{"compound": "Si(100)-(2×1) slab with one OH at the same end of every dimer in a row and one H at the opposite end", "system": "Cl atom (bonded to Si of the surface) of reacted PCl3 (split into Cl2P (on Si) and Cl (on Si)), coverage 0.85 per nm²", "method": "r2SCAN+rVV10", "remark": "the surface is metastable, as it has a lower form; other products may be lower", "r(Cl_ads–Si_surf) [Å]": 2.10, "height above the topmost non-hydrogen atom of the adsorbate-free surface [Å]": 0.1}
{"compound": "aluminium nitride", "system": "substitutional Ge on the Al site next to substitutional Ge on the Al site, charge -1, spin 1/2, about Cs symmetry, nucleus: N with 3 Al at 1.87 to 1.91 Å and 1 Ge at 2.01 Å, 2.01 Å from the atom with the most spin, mean of 2 alike", "method": "r2SCAN on HSE06 geometries", "remark": "this charge is never the stable one", "¹⁴N quadrupole coupling constant e²qQ/h [MHz]": 1.40, "integrated spin magnetization in the atom's Voronoi volume [electrons]": 0.115}
{"compound": "zirconium(IV) carbide", "space_group": "Fm3̄m", "system": "iridium impurity atoms dissolved, rich limits set by the pure elements or spontaneous vacancies, ignoring other compounds", "method": "RPBE on r2SCAN geometries", "remark": "the same calculation in r2SCAN missed its lab check", "activation energy for C-vacancy-mediated diffusion at equilibrium under Zr-rich conditions, referenced to the most stable site [eV]": 2.58, "activation energy for C-vacancy-mediated diffusion at equilibrium under C-rich conditions, referenced to the most stable site [eV]": 5.21}
{"compound": "hafnon (hafnium(IV) silicate)", "system": "Hf-site vacancy next to substitutional Ti on the Hf site, in its lowest form at each charge", "method": "HSE06", "remark": "not checked against measurements", "lowest principal value of the force dipole tensor at defect charge q = 0 (positive when it dilates the crystal) [eV]": -10.0, "intermediate principal elastic dipole component, charge 0 (sign convention: positive = expansive) [eV]": -2.3, "elastic dipole tensor, max. principal value (q = 0, > 0 for expansion) [eV]": 1.9}
{"compound": "amorphous 1:1:2 indium-gallium-zinc oxide", "system": "O atom (neighbours Zn at 1.88 Å (which has 3 O), Zn at 1.99 Å (4 O), In at 2.25 Å (6 O), In at 2.53 Å (5 O); 2.4 Å from the defect) at an O vacancy (charge +2; the missing O was bonded to 1 Ga and 3 Zn; nearest metals Zn at 2.1 Å, Zn at 2.3 Å, Ga at 2.9 Å, Zn at 2.9 Å and Zn at 3.4 Å)", "method": "HSE06 ΔSCF on r2SCAN geometries", "remark": "not checked against measurements; a learned potential made the glass; without the cell's charged background, about 0.2 eV higher per unit of positive charge", "O 1s BE shift vs. mean O BE of the defect-free film [eV]": 0.54}
{"compound": "bare monoclinic HfO2(-111)", "system": "intact adsorbed ZrCp(NMe2)3, coverage 0.76 per nm²", "method": "r2SCAN on r2SCAN+rVV10 geometries", "adsorbate-induced vacuum level shift relative to the adsorbate-free surface [eV]": -0.70}
{"compound": "polar orthorhombic (Pca21) ZrO₂ with Si on 3.12% of the cation sites and Ti on 3.12% of the cation sites", "system": "stress-free, one quasi-random Zr30SiTiO64 cell", "method": "HSE06 on r2SCAN+rVV10 geometries", "remark": "not checked against measurements; the polar phase is strongly distorted", "calculated bandgap energy (counting any defect levels) [eV]": 4.89}
{"compound": "amorphous gallium zinc oxide with an atomic Ga:Zn ratio of 1:2", "system": "O atom (bonded to 1 Ga and 3 Zn; 3.99 Å from the defect) at an O vacancy with one H 2.6 Å away (charge -1; as H on metal; the missing O was bonded to 4 Zn; the metals nearest to the vacant site are Zn at 1.5 Å, Zn at 1.6 Å, Zn at 1.8 Å, Zn at 2.1 Å and Zn at 3.5 Å)", "method": "r2SCAN", "remark": "such values missed their lab check; a learned potential made the glass; metals trap two of the electrons, and in HSE06 such forms are almost never as stable as charge +1", "¹⁷O C_Q [MHz]": -2.42, "quadrupole asymmetry parameter η": 0.65}